According to r2SCAN meta-GGA, an O atom (bonded to 1 In, 1 Ga and 1 Zn; 3.70 Å from the defect) at interstitial H (charge +1; as a hydroxyl; nearest metals Zn at 2.3 Å, Zn at 2.4 Å, In at 2.6 Å, Zn at 2.7 Å and Ga at 2.9 Å) in low-density non-crystalline InGaZnO$_4$ (mass density 4.75 g/cm³) (remark: not checked against measurements; a learned potential made the glass; without the cell's charged background, about 0.2 eV higher per unit of positive charge; with the core hole its sign may differ) has an O 1s binding energy shift without final-state effects, relative to the O average in the defect-free film of 0.25 eV and an initial-state contribution to the O 1s binding energy shift, referenced to the same atom with no defect present of 0.30 eV.